{"formula": "CsAlTe2", "sg": "I4/mcm", "xc": "r2SCAN+rVV10", "density [g/cm^3]": 4.72, "E_compound − E_competing phases [meV/atom]": 20, "cohesive energy [eV/atom]": 3.36}
{"formula": "Na2Mg2Zr6Al2N3", "sg": "P-3m1", "xc": "r2SCAN meta-GGA", "density [g/cm^3]": 4.26, "E_compound − E_competing phases [meV/atom]": 78, "cohesive energy [eV/atom]": 4.97, "total DOS at the Fermi energy [per eV per atom]": 0.34}
{"formula": "MnReO5", "sg": "P2_1/c", "xc": "r2SCAN meta-GGA", "density [g/cm^3]": 6.90, "E_compound − E_competing phases [meV/atom]": 74, "cohesive energy [eV/atom]": 5.38}
{"formula": "CsNaAl2Te2S2", "sg": "P-1", "xc": "r2SCAN+rVV10", "density [g/cm^3]": 3.48, "cohesive energy [eV/atom]": 3.73}
{"formula": "ScHf6N9", "sg": "C2/m", "xc": "r2SCAN meta-GGA", "density [g/cm^3]": 10.89, "E_compound − E_competing phases [meV/atom]": 22, "cohesive energy [eV/atom]": 7.22}
{"formula": "CaAg2SiSe4", "sg": "I222", "xc": "r2SCAN+rVV10", "density [g/cm^3]": 5.23, "E_compound − E_competing phases [meV/atom]": 42, "cohesive energy [eV/atom]": 3.81}
{"formula": "CsLaMgTe3", "sg": "Cmcm", "xc": "r2SCAN+rVV10", "density [g/cm^3]": 4.71, "E_compound − E_competing phases [meV/atom]": 7, "cohesive energy [eV/atom]": 3.89}
{"formula": "HfTiTc", "sg": "I4mm", "case": "without spin polarization", "xc": "r2SCAN meta-GGA", "density [g/cm^3]": 10.37, "cohesive energy [eV/atom]": 6.12, "total DOS at the Fermi energy [per eV per atom]": 1.14}
{"formula": "tetragonal TlInSe2", "xc": "LAK", "density [g/cm^3]": 6.34, "expt.": "density = 7.18 g/cm³ (tetragonal, single crystal, 293 K)"}
{"formula": "Ta3Co2Au3", "sg": "P2/m", "xc": "r2SCAN meta-GGA", "density [g/cm^3]": 16.18, "E_compound − E_competing phases [meV/atom]": 116, "cohesive energy [eV/atom]": 5.47, "total DOS at the Fermi energy [per eV per atom]": 0.54}
{"formula": "FrRb11(OCN)12", "sg": "C2", "xc": "r2SCANh", "density [g/cm^3]": 3.12, "E_compound − E_competing phases [meV/atom]": 37}
{"formula": "ScHf3TaC5", "sg": "R-3m", "xc": "r2SCAN meta-GGA", "density [g/cm^3]": 11.15, "E_compound − E_competing phases [meV/atom]": 91, "cohesive energy [eV/atom]": 7.81, "total DOS at the Fermi energy [per eV per atom]": 0.19}
{"formula": "ordered ScSe0.25S0.75", "sg": "Cmmm", "xc": "r2SCAN meta-GGA", "density [g/cm^3]": 4.01, "E_compound − E_competing phases [meV/atom]": 32, "cohesive energy [eV/atom]": 5.48, "total DOS at the Fermi energy [per eV per atom]": 0.46}
{"formula": "ScCoC", "sg": "P4_2/mmc", "xc": "r2SCAN meta-GGA", "density [g/cm^3]": 4.93, "E_compound − E_competing phases [meV/atom]": 42, "cohesive energy [eV/atom]": 5.84, "total DOS at the Fermi energy [per eV per atom]": 0.39}
{"formula": "Ba2PtSi2O7", "sg": "P-42_1m", "xc": "r2SCAN+rVV10", "density [g/cm^3]": 5.65, "E_compound − E_competing phases [meV/atom]": 136, "cohesive energy [eV/atom]": 6.03}
{"formula": "MgSiB2", "sg": "P42/mmc", "xc": "r2SCAN meta-GGA", "density [g/cm^3]": 2.57, "E_compound − E_competing phases [meV/atom]": 296, "cohesive energy [eV/atom]": 4.54, "total DOS at the Fermi energy [per eV per atom]": 0.19}
{"formula": "Ni2SbAs", "sg": "Pmmn", "xc": "r2SCAN meta-GGA", "density [g/cm^3]": 8.36, "E_compound − E_competing phases [meV/atom]": 16, "cohesive energy [eV/atom]": 3.94, "total DOS at the Fermi energy [per eV per atom]": 0.45}
{"formula": "Hf2GeTe2", "sg": "P-3c1", "xc": "r2SCAN+rVV10", "density [g/cm^3]": 8.55, "E_compound − E_competing phases [meV/atom]": 29, "cohesive energy [eV/atom]": 5.34, "total DOS at the Fermi energy [per eV per atom]": 0.26}
{"formula": "Mg6AuCd6Sn12P23", "sg": "P1", "xc": "HSEsol", "density [g/cm^3]": 4.42}
{"formula": "Sr3IrO6", "sg": "R-3", "xc": "r2SCAN+rVV10", "density [g/cm^3]": 6.25, "E_compound − E_competing phases [meV/atom]": 34, "cohesive energy [eV/atom]": 5.38}
{"formula": "Ba12Ru3O17", "sg": "Immm", "xc": "r2SCAN meta-GGA", "density [g/cm^3]": 6.37, "E_compound − E_competing phases [meV/atom]": 17, "cohesive energy [eV/atom]": 5.32, "total DOS at the Fermi energy [per eV per atom]": 0.08}
{"formula": "CdZn3Sn4N8", "sg": "C2", "xc": "r2SCAN+rVV10", "density [g/cm^3]": 6.71, "E_compound − E_competing phases [meV/atom]": 43, "cohesive energy [eV/atom]": 3.72}
{"formula": "Chevrel-phase PuMo6Se8", "xc": "r2SCAN meta-GGA", "density [g/cm^3]": 7.71, "E_compound − E_competing phases [meV/atom]": -14, "cohesive energy [eV/atom]": 4.64, "total DOS at the Fermi energy [per eV per atom]": 0.49}
{"formula": "Fe7Pd3", "sg": "P-1", "xc": "r2SCAN meta-GGA", "density [g/cm^3]": 9.09, "E_compound − E_competing phases [meV/atom]": 31, "cohesive energy [eV/atom]": 4.55, "total DOS at the Fermi energy [per eV per atom]": 0.67}
{"formula": "RbAu(OH)4", "sg": "I222", "xc": "r2SCAN+rVV10", "density [g/cm^3]": 5.13, "E_compound − E_competing phases [meV/atom]": -15, "cohesive energy [eV/atom]": 3.57}
{"formula": "LiAl2TaW2N6", "sg": "Cmc21", "xc": "r2SCAN meta-GGA", "density [g/cm^3]": 9.47, "E_compound − E_competing phases [meV/atom]": 184, "cohesive energy [eV/atom]": 6.12}
{"formula": "Ga4Sb3Se4", "sg": "P312", "xc": "r2SCAN+D4", "density [g/cm^3]": 4.89, "E_compound − E_competing phases [meV/atom]": 47}
{"formula": "V3Ni13Zn2", "sg": "Cmmm", "xc": "r2SCAN meta-GGA", "density [g/cm^3]": 8.79, "E_compound − E_competing phases [meV/atom]": 40, "cohesive energy [eV/atom]": 4.48, "total DOS at the Fermi energy [per eV per atom]": 0.69}
{"formula": "Hf7Hg2H", "sg": "I4/mmm", "xc": "r2SCAN meta-GGA", "density [g/cm^3]": 13.79, "E_compound − E_competing phases [meV/atom]": 130, "cohesive energy [eV/atom]": 4.84, "total DOS at the Fermi energy [per eV per atom]": 0.90}
{"formula": "Co6Pt18BP3", "sg": "P4/mmm", "xc": "r2SCAN meta-GGA", "density [g/cm^3]": 16.35, "E_compound − E_competing phases [meV/atom]": 36}
{"formula": "Li3Cr2VO6", "sg": "C2/m", "xc": "r2SCAN+U", "density [g/cm^3]": 4.26, "E_compound − E_competing phases [meV/atom]": 6}
{"formula": "NaFe12As6", "sg": "P-31m", "xc": "r2SCAN meta-GGA", "density [g/cm^3]": 6.64, "E_compound − E_competing phases [meV/atom]": 31, "cohesive energy [eV/atom]": 4.01, "total DOS at the Fermi energy [per eV per atom]": 0.47}